monoclinic Hf3VO8 (C2/m, #12), ε_[010] = +3%, uniaxial by DFT (PBEsol) => net spin moment 0.08 μ_B/atom
trigonal VSn2S4Se2 (P3m1, #156) by PBE+D3(BJ) => net spin moment 0.11 μ_B/atom
monoclinic Ba2Ca2MnF10 (C2/m, #12) by PBE+U => net spin moment 0.00 μ_B/atom
tetragonal Li2NiSn2 (I4_1/amd, #141) by DFT (PBE) => net spin moment 0.00 μ_B/atom
fcc nickel by rev-vdW-DF2 => net spin moment 0.64 μ_B/atom [measured: saturation moment per atom = 0.606 μB (extrapolated to 0 K)]
rhombohedral Cs4PbNi3F12 (R-3m, #166) by PBE+U => net spin moment 0.30 μ_B/atom
trigonal LiCoVF6 (P321, #150) by r2SCAN meta-GGA => net spin moment 0.11 μ_B/atom
rhombohedral AgCrSeTe (R3m, #160), +3% (0001) biaxial strain by optB88-vdW => net spin moment 0.75 μ_B/atom
rhombohedral bismuth ferrite, -4.5% (0001) biaxial strain by RPBE (remark: not the ground state) => net spin moment 0.66 μ_B/atom [measured: BiFeO3 (perovskite): saturation moment per atom = 0.01 μB (in a saturating field, 5 K, weak ferromagnetism of canted antiferromagnet, epitaxial film, SQUID magnetometry)]
orthorhombic MnNiF4 (Cmmm, #65), ε_[100] = -1.6%, uniaxial by PBE+U => net spin moment 0.50 μ_B/atom
Mo5S4Se6 (P-3m1), on the lattice of Sn5S4Se6 by r2SCAN meta-GGA => net spin moment 0.67 μ_B/atom
CsCl-type cobalt monosilicide by DFT (PBE) => net spin moment 0.31 μ_B/atom
orthorhombic TaMn3Zn4 (Cmmm, #65), -1.5% (100) biaxial strain by DFT (PBEsol) => net spin moment 0.96 μ_B/atom
tetragonal ordered Ba0.2Sr0.8VO3 (P4/mmm, #123) by PBE+U => net spin moment 0.20 μ_B/atom
CrNbO4 (Cmmm), on the lattice of TiNbO4 by DFT-LDA => net spin moment 0.49 μ_B/atom
B2 CoFe (Pm-3m, #221) by DFT-LDA => net spin moment 2.18 μ_B/atom [measured: saturation moment per atom = 2.42 μB (ordered alloy)]